First-principles data

Co3(HPO3)2(OH)2 (space group R-3m)
functional: r²SCAN+U+rVV10
computed smallest direct gap: 3.38 eV

CsIr₄Al₃Sb (cesium iridium aluminum antimonide) (space group P4/nmm, no. 129)
functional: r²SCAN+rVV10
heat of formation: -0.79 eV per atom

Al₂Ge₃O₉ (space group P-1, no. 2)
functional: HSE06
computed smallest direct gap: 4.92 eV

fergusonite lanthanum niobate
functional: r²SCAN+rVV10
heat of formation: -3.47 eV per atom

intermetallic PtCuBe₂(331) (space group Fm-3m, no. 225)
functional: r2SCAN
WF: 4.74 eV

intermetallic CoRh₆Pd (space group Fm-3m, no. 225)
functional: r2SCAN
magnetic moment per atom: 0.69 μB per atom

scandium carbodiimide (space group P6₃/mcm, no. 193)
functional: r2SCAN
ρ_calc: 2.29 g/cm3
signed distance to the hull of all other phases (positive above): 29 meV/atom
cohesion energy: 6.26 eV per atom

BaNbSiN (space group P4/nmm, no. 129)
functional: r2SCAN
heat of formation: -0.67 eV per atom